Calculated properties

transition state of the gas-phase ligand exchange Ru(C2H5)Cp(CO)2 + SiH2I2 → RuCpI(CO)2 + SiH2ICH2CH3, singlet reaction channel | ωB97X-D3(BJ) | imaginary frequency ν‡ (absolute value): 93 cm^-1 | Σq_Hirshfeld (atoms of reactant 1): 0.49 e
Si–O bond cleavage in SiF3-OSiH3 (a cluster model of SiO2) by aqueous NH2OH attacking through its O atom, extra explicit waters: 3, etchant: 1 M, mechanism: associative | LC-ωPBE-D3(BJ)/SMD//B3LYP-D4 (remark: this method missed its lab check; in ωB97M-V/SMD it lies below a neighboring minimum, so is no barrier from that side) | Gibbs free energy of the fourth transition state (2 H transfers) relative to the separated reactants at 25 °C: 11.0 kJ mol⁻¹ | ΔG‡ of TS5 measured from the separated reactants (H-transfer step, 25 °C): 9.1 kJ mol⁻¹
bare AlN(10-10) surface, ordered monolayer of the phosphonic acid C4H11O3P (R-PO(OH)2 → RPO3H* + H*, R = butyl, H* on a surface anion), coverage 2.59 molecules nm⁻², 2 per surface cell | rev-vdW-DF2 (remark: this kind of calculation missed its lab check; protons moved, so the layer isn't quite the equation's product) | d_SAM (top uncoated-surface atom to top adsorbate atom, excl. H): 4.4 Å
H2O(ads) → OH(ads) + H(ads) on Mo(110) at an I precoverage of 6.2 nm⁻², supercell area of 1.12 nm² | optB88-vdW//rev-vdW-DF2 (remark: the same calculation in rev-vdW-DF2 missed its lab check on clean surfaces' barriers) | energy barrier for the surface reaction from the adsorbed initial state: 0.67 eV | reverse activation barrier from the separately adsorbed products: 1.79 eV | transition-state destabilization relative to the clean surface, both energies referenced to the gas (positive = less stable): 0.42 eV
aqueous complexation reaction [In(H2O)6]³⁺ + C3H6NO2⁻ = [In(C3H7NO2)(OH)(H2O)4]²⁺ + H2O, ligand, in any protonation state: L-alaninate | ωB97M-V/SMD//B3LYP-D4 with 12 explicit outer waters (remark: this method missed its lab check; the method's mean absolute error on like measurements is 2.5 log units; a structure keeps a stray imaginary mode) | log10 of the stability constant at 25 °C: 9.3 | standard Gibbs free energy of reaction at 25 °C: -52.9 kJ mol⁻¹
CaF2(111), reaction Ca* + 2 F* + HCOOH(g) → Ca vacancy + CaF(HCOO)(g) + HF(g) at a top Ca atom (originally bonded to 7 F), 1.52 nm² cell | RPBE//r2SCAN+rVV10 (remark: r2SCAN+rVV10 missed its lab check on which materials etch) | overall energy of reaction per atom etched: 4.45 eV
S diffusion along the coincidence interface of Cu(111) with N-terminated wurtzite AlN(000-1), matched at 13:9 surface cells, rotated by 13.9°, AlN strained by -2.2% and -2.2% | RPBE (remark: the same calculation in r2SCAN missed its lab check; an idealized interface; the cell's two interfaces act on each other across the thin layer) | Arrhenius activation energy for diffusion along [-101], including any point-defect formation term: 0.63 eV | Arrhenius activation energy for diffusion along [1-21], including any point-defect formation term: 0.63 eV | activation energy difference relative to bulk diffusion, along the easiest direction: -0.66 eV | Qgb − Qv + E_seg (minimum over directions, E_seg < 0 for segregation): -1.38 eV
adsorbed CH3C(CH2)CH3 on tetragonal WSi2(112) (Si termination, 7.2 N/nm² preadsorbed), supercell area of 1.24 nm² | rev-vdW-DF2 (remark: the surface itself rearranges) | Bader charge on the adsorbate (net): -1.16 e | ΔΦ (after minus before adsorption): -0.26 eV | highest unscaled harmonic adsorbate frequency ω_max: 3025 cm^-1
ZnO, substitutional Cu impurity at the Zn site neighboring a substitutional Li impurity at the Zn site, charge 0, spin 1, about Cs symmetry, nucleus: Zn with 4 O at 1.96 to 2.01 Å, 3.3 Å from the atom with the most spin, mean of 2 alike | DD-PBE0 on HSE06 geometries | eQV_zz/h (⁶⁷Zn): 8.70 MHz | Voronoi spin population of the atom: 0.001 electrons
the reaction Co(iPr-dad)2* → Co(iPr-dad)* + iPr-dad* on Si-terminated CoSi2(111) precovered with 6.1 H per nm², 1.49 nm² cell, iPr-dad: 1,4-diisopropyl-1,4-diazabutadiene | rev-vdW-DF2 (remark: this method missed its lab check on clean surfaces' barriers; a structure isn't fully relaxed) | energy barrier for the surface reaction from the adsorbed initial state: 1.17 eV | transition-state destabilization relative to the clean surface, both energies referenced to the gas (positive = less stable): 0.72 eV
amorphous InGaZnO_x (In/Ga/Zn molar ratio 3/1/1), O atom (bonded to 2 In and 1 Ga at 1.96 to 2.07 Å), pristine, quenched model 5 | DFT (r2SCAN) (remark: such values missed their lab check; a learned potential made the glass) | ¹⁷O C_Q: 4.94 MHz | EFG tensor asymmetry: 0.50
V_N + F near the Al2O3/GaN(0001) interface, in the GaN, 6.2 Å away from interface 2 with Al2O3, nitrogen face (000-1) | hybrid DFT (HSE06) (remark: one site in one model) | net magnetic moment (spin only) in charge state +2: 0.00 μB | d(F–Ga), shortest bond of the F atom, q = +2: 2.190 Å | intrinsic atomic orbital (IAO) partial charge of F in charge state +2: -0.44 e
the reaction CHCHC* → CHC* + CH* on Al-terminated Ni2Al3(10-11) | harmonic transition-state theory on rev-vdW-DF2 (remark: this method missed its lab check on barriers; a much lower path may exist) | log10 of the forward rate constant in s⁻¹ at 200 °C: -1.8 | log10 of the forward rate constant in s⁻¹ at 300 °C: 0.8 | log10 of the forward rate constant in s⁻¹ at 400 °C: 2.6 | log10(k_rev/s⁻¹) at 300 °C, per site at unit coverages: -2.8
amorphous gallium zinc oxide with an atomic Ga:Zn ratio of 1:1, Ga atom (bonded to 5 O; 3.92 Å from the defect) at interstitial H (charge +1; as a hydroxyl; nearest metals Zn at 2.3 Å, Zn at 2.4 Å, Zn at 2.4 Å, Zn at 2.6 Å and Ga at 3.6 Å) | DFT (r2SCAN) (remark: such values missed their lab check; a learned potential made the glass) | ⁷¹Ga QCC (C_Q): -17.1 MHz | EFG tensor asymmetry: 0.49
a single Zn adatom at an A step (with a square microfacet) of Re(0001) | transition-state theory on PBEsol with r2SCAN+rVV10's prefactor (remark: the same calculation in r2SCAN+rVV10 missed its lab check on barriers) | rate constant k(25 °C) per path for descent of the step by hopping: 6.2e+07 s⁻¹ | rate constant k(100 °C) per path for descent of the step by hopping: 5.2e+08 s⁻¹ | rate constant k(250 °C) per path for descent of the step by hopping: 5.8e+09 s⁻¹ | rate constant k(400 °C) per path for descent of the step by hopping: 2.2e+10 s⁻¹
hydroxylated monoclinic HfO2(-111) with 2.3 terminal OH and 2.3 bridging OH per nm², after 4.6 exchanges per nm² of OH for F, one impact of a neutral 25 eV Ar atom, normal incidence, impact parameter 1.81 Å to O (0.2 Å below the top) and 0.91 Å to another O (1.0 Å below the top), slab at 0 K, depths below the host's highest atom, negative above it | r2SCAN molecular dynamics (remark: one trajectory, not a mean) | instantaneous slab kinetic energy (t = 1.2 fs): 0.00 eV | instantaneous slab kinetic energy (t = 7.1 fs): 0.00 eV | instantaneous slab kinetic energy (t = 13 fs): 0.00 eV | instantaneous slab kinetic energy (t = 18.9 fs): 0.02 eV | instantaneous slab kinetic energy (t = 24.9 fs): 0.22 eV | instantaneous slab kinetic energy (t = 32.8 fs): 3.53 eV
α-cristobalite SiO2(101) with a single-silanol density of 4.9 nm⁻², band of the Si-O stretch of OH bonded to Si (mixed with the motion of the slab's own bonds; bend of OH bonded to Si; one mode per cell) at the reacting site before the step O-Hf(C5H5)(NMe2)(OH)* + H2O → O-Hf(C5H5)(OH)2* + HNMe2 (earlier: HfCp(NMe2)3 binds at O-H and loses NMe2 as HNMe2, then H2O replaces the grafted group's NMe2 with OH, releasing HNMe2), 1.6 nm² surface cell | DFT-PBEsol | mean bond distance of the stretching bonds: 1.641 Å
bare TiN(100) surface, Cl atom (bonded to Si, and to Ti of the surface; Cl-Si 2.17 Å, Cl-surface Ti 2.71 Å) of intact adsorbed SiMeCl3, adsorbed at an areal density of 0.86/nm² | RPBE ΔSCF on r2SCAN+rVV10 geometries (remark: not checked against measurements; at best metastable, as a reacted form is lower) | core-level Cl 2p3/2 binding-energy shift (relative to Cl bonded to Si in gaseous SiMeCl3, after adding the adsorbate-free surface's work function): -3.52 eV
amorphous indium gallium oxide with an atomic In:Ga ratio of 2:1, O atom (neighbours In at 2.14 Å (which has 5 O), In at 2.20 Å (5 O), In at 2.25 Å (4 O), In at 2.40 Å (6 O); 2.35 Å from the defect) at an O vacancy holding one H (charge -1; as H on metal; the missing O was bonded to 2 In and 1 Ga; nearest metals Ga at 1.5 Å, In at 2.0 Å, In at 2.6 Å, In at 3.2 Å and Ga at 3.2 Å) | LAK ΔSCF on r2SCAN geometries (remark: not checked against measurements; a learned potential made the glass; it may ionize in a larger cell; metals trap two of the electrons, and in HSE06 such forms are almost never as stable as charge +1; without the cell's charged background, about 0.2 eV higher per unit of positive charge) | O 1s XPS binding energy shift vs. the mean over O atoms in the defect-free film: 0.03 eV
reaction ScCp2Cl* → ScCp2* + Cl* on Al/Sc-terminated Al3Sc(111) precovered with 6.9 CH3 per nm², supercell area of 2.03 nm² | harmonic transition-state theory on rev-vdW-DF2 (remark: this method missed its lab check on clean surfaces' barriers; may be too fast, as any rise to the separated fragments isn't counted) | log10 of the forward rate constant in s⁻¹ at 200 °C: 1.2 | log10 of the forward rate constant in s⁻¹ at 300 °C: 3.2 | log10 of the forward rate constant in s⁻¹ at 400 °C: 4.5 | log₁₀ of the reaction probability per gas-surface collision at 300 °C, without blocking by the layer: -8.4
bare rutile TiO2(110), Ti atom (in Cl3Ti; bonded to 3 Cl, and to 3 O of the surface) of the adsorbed product of the step TiCl4 → TiCl3* + Cl*, coverage 0.87 per nm² | r2SCAN ΔSCF on r2SCAN+rVV10 geometries (remark: its lab check passed, but had no case like this; its calibration, in a metal, may not carry over; the product may have lower forms; less sure for a transition metal in a compound) | Ti 2p3/2 core ionization energy (relative to the vacuum level of the surface with no adsorbate, calibrated using one experimental peak): 463.57 eV
fluorine interstitial (F_i) in amorphous In-Ga oxide with In:Ga = 1:5, site where it relaxes to a fluoride ion in charge state -1, F coordinated to two Ga atoms at 2.08 and 2.09 Å, EF at the CBM, relative to ½F2 | DFT (r2SCAN) (remark: a learned potential made the glass; not checked against measurements; one site in one model; includes a lasting rearrangement of the glass) | energy of formation for charge state -1: -3.42 eV
diamond (C), Pt on a lattice site, overall spin moment 3 μB when the defect charge is -1, 2 μB when it is -2 | DFT (r2SCAN) (remark: one charge would lose its carrier to a band) | mass-weighted lattice relaxation ΔQ between the -1 and -2 charge states: 1.39 amu^½ Å | largest atomic displacement between the -1 and -2 charge states: 0.09 Å
amorphous HfO2 on amorphous Al2O3, Hf atom (bonded to 7 O at 1.99 to 2.50 Å; 2.9 Å from the defect's centre; 1.0 Å into the amorphous HfO2 from the interface) at interstitial H (charge +1; 0.6 Å into the amorphous HfO2 from the interface) in a stack | hybrid DFT (HSE06) (remark: one small model of the interface; includes a wider rearrangement of the stack) | ground-state intrinsic atomic orbital (IAO) charge on the hafnium atom: 1.59 e